First-principles data

* BaSr<sub>5</sub>Te<sub>6</sub> (space group No. 12): r²SCAN+SOC spin-orbit split-off energy 0.84 eV, energy separation of the spin-split valence bands 0.00 meV, valence-band spin-splitting strength α<sub>v</sub> 0.00 eV Å, magnitude of the conduction-band spin splitting 0.00 meV, CB spin-splitting coefficient α 0.00 eV Å
* TiNiRuPt (space group No. 47): r2SCAN formation energy -0.59 eV/atom
* Hf<sub>2</sub>MoFe<sub>3</sub> (space group No. 166): r2SCAN DOS at the Fermi level (SOC included) 0.69 per eV per atom
* AgBiSn<sub>2</sub>S<sub>4</sub> (space group No. 10): r2SCAN σ<sub>abs</sub>/V for a small spherical nanoparticle in water at λ = 400–700 nm 12 μm²/μm³, σ<sub>abs</sub>/V for a small spherical nanoparticle in water at λ = 700–1350 nm 2.7 μm²/μm³
* PtInTeO<sub>6</sub> (space group No. 102): r2SCAN real part ε<sub>1</sub> of the complex permittivity for 633 nm light 4.5, imaginary permittivity ε″ at 633 nm 2.4
* SbF5 (space group C2/c): r²SCAN+rVV10 shifted to the HSE06 gap threshold energy for direct absorption of 1 per micrometer 6.69 eV, theoretical onset–gap separation (E<sub>onset</sub> − E<sub>gap</sub>) 0.38 eV, threshold energy for direct absorption of 10 per micrometer 7.12 eV, α<sub>dir</sub>(589 nm) 0.00 per μm, ideal solar conversion efficiency of a 0.5 micron thick PV cell without phonon-assisted absorption 0.0 %
* La<sub>2</sub>Au<sub>3</sub>InGe<sub>4</sub> (space group No. 115): r2SCAN formation energy -0.58 eV/atom
* TlMnAlF<sub>6</sub> (space group No. 74): r²SCAN+U maximum spin moment within an atomic sphere 4.24 μB, mean spin-splitting energy over the uppermost 1 eV of the occupied bands 0.004 eV, avg. spin splitting (CBM to CBM + 1 eV) 0.015 eV, altermagnetic stabilisation energy, min E<sub>other</sub> − min E<sub>AM</sub> 0.0 meV per magnetic atom
* BiMoO<sub>4</sub>F (space group No. 14): r2SCAN mean Bader charge on bismuth atoms 2.21 e, mean Bader charge on molybdenum atoms 2.75 e, mean Bader charge on oxygen atoms -1.05 e, mean Bader charge on fluorine atoms -0.76 e
* Sr<sub>5</sub>(BO<sub>3</sub>)<sub>3</sub>Cl (space group No. 20): r2SCAN stiffness coefficient c<sub>11</sub> 171 GPa, stiffness coefficient c<sub>12</sub> 47.6 GPa, stiffness coefficient c<sub>13</sub> 59.1 GPa, stiffness coefficient c<sub>22</sub> 110 GPa, stiffness coefficient c<sub>23</sub> 55.0 GPa, stiffness coefficient c<sub>33</sub> 126 GPa
* Sc<sub>6</sub>MgRu<sub>5</sub> (space group No. 71): r2SCAN mean Bader charge on scandium atoms 1.43 e, mean Bader charge on magnesium atoms 1.33 e, mean Bader charge on ruthenium atoms -1.99 e
* Ba2RuIrO6 (space group R-3m): HSE06 theoretical min. direct gap 1.30 eV
* K<sub>3</sub>NaO(NO<sub>2</sub>)<sub>2</sub> (space group No. 71): r²SCAN shifted to the HSE06 gap refractive index along the a axis at 589 nm 1.48, n<sub>b</sub>(589 nm) 1.68, RI at 589 nm (along c) 1.56
* TlPdRhF<sub>6</sub> (space group No. 149): HSE06 theoretical band gap E<sub>g</sub> 3.19 eV
* La<sub>4</sub>N<sub>2</sub>S (space group No. 12): r2SCAN L* (CIELAB colour) 55, a* 12, b* coordinate in CIELAB colour space 6, CIELAB chroma C* 14
* Ag2K3RbSb2 (space group Pm): r²SCAN+rVV10 mean atoms-in-molecules (AIM) basin volume for Rb 30.4 Å3, mean atoms-in-molecules (AIM) basin volume for K 24.4 Å3, mean atoms-in-molecules (AIM) basin volume for Ag 34.0 Å3, mean atoms-in-molecules (AIM) basin volume for Sb 51.1 Å3
* Ta<sub>4</sub>NbV (space group No. 12): r2SCAN magnitude of the V spin magnetic moment with spin-orbit coupling 1.45 μB
* Mn<sub>2</sub>HfSe<sub>6</sub> (space group No. 12): r²SCAN+rVV10 shifted to the HSE06 gap n(0) 4.02, optical permittivity ε<sub>opt</sub> 16.1, 589 nm refractive index 3.68, optical anisotropy Δn in the long-wavelength limit 0.924, Δn at 589 nm 0.346, threshold energy for direct absorption of 1 per micrometer 0.84 eV
* CrPt9Sn2 (space group P4/mmm): r2SCAN Cr 3d PDOS per atom integrated over occupied states 4.9, barycentre of the filled part of the Cr 3d band referenced to the Fermi energy -1.96 eV, Pt 5d PDOS per atom integrated over occupied states 9.0, barycentre of the filled part of the Pt 5d band referenced to the Fermi energy -3.48 eV, Sn 5s PDOS per atom integrated over occupied states 1.4, barycentre of the filled part of the Sn 5s band referenced to the Fermi energy -8.29 eV
* C<sub>10</sub>H<sub>9</sub>NO<sub>6</sub>Zn (space group No. 2): r²SCAN+rVV10 shifted to the HSE06 gap 589 nm refractive index for polarization 30° off the c-axis 1.52, 589 nm refractive index for polarization 60° off the c-axis 1.88, refractive index for 589 nm light polarised at an angle of 33° to the a-axis 1.90
* ScMn<sub>2</sub>SiC (space group No. 63): r2SCAN main component V<sub>zz</sub> of the EFG tensor at Sc 0.45 ×10²¹ V/m², asymmetry parameter of the electric field gradient at Sc 0.79, magnitude of C<sub>Q</sub>(Sc) 2.38 MHz, Sc NQR frequency ν<sub>NQR</sub> (highest line) 0.476 MHz, main component V<sub>zz</sub> of the EFG tensor at Mn 2.77 ×10²¹ V/m², asymmetry parameter of the electric field gradient at Mn 0.91
* MgMn<sub>2</sub>Pd<sub>3</sub> (space group No. 10): r2SCAN ħω_p 2.88 eV, rms electron group velocity at E<sub>F</sub> 5.15 ×10⁵ m/s, ρ<sub>0</sub> × λ 33.3 ×10⁻¹⁶ Ω m², plasma frequency along the direction where it is lowest 2.68 eV, largest intraband plasma frequency 3.18 eV, ρ<sub>0λ</sub> along the best axis 26.5 ×10⁻¹⁶ Ω m²
* Ba<sub>2</sub>Sr(BO<sub>3</sub>)<sub>2</sub> (space group No. 166): HSE06 theoretical min. direct gap 5.21 eV, theoretical E<sub>g</sub>^SOC 5.21 eV
* C<sub>12</sub>H<sub>12</sub>N<sub>4</sub>O<sub>8</sub>P<sub>2</sub>Zn<sub>2</sub> (space group No. 14): r²SCAN+rVV10 shifted to the HSE06 gap threshold energy for direct absorption of 1 per micrometer 4.63 eV, theoretical onset–gap separation (E<sub>onset</sub> − E<sub>gap</sub>) 0.00 eV, threshold energy for direct absorption of 10 per micrometer 4.63 eV, α<sub>dir</sub>(589 nm) 0.00 per μm, ideal solar conversion efficiency of a 0.5 micron thick PV cell without phonon-assisted absorption 0.0 %